{"formula": "ULu2Ba2RaO9", "sg": "#164", "xc": "DFT-r2SCAN", "total magnetic moment per atom [Bohr magnetons per atom]": 0.0}